{"compound": "Mg4Hf4Cu3AgZn4", "space_group": "P-43m", "method": "rMS-RPBEl", "remark": "doubtful: it includes the strain energy of another functional's geometry", "ΔEf [eV/atom]": -0.2}
{"compound": "CrPd5P", "space_group": "P4/mmm", "method": "LDA", "ΔEf [eV/atom]": -0.3}
{"compound": "Ru4PtCu3Al8", "space_group": "Amm2, No. 38", "method": "PET-OMat-S (machine-learned potential)", "ΔEf [eV/atom]": -0.6}
{"compound": "Y2CoNi", "space_group": "P4/mmm", "method": "RPA@PBEsol", "remark": "doubtful: it includes the strain energy of another functional's geometry", "ΔEf [eV/atom]": -0.3}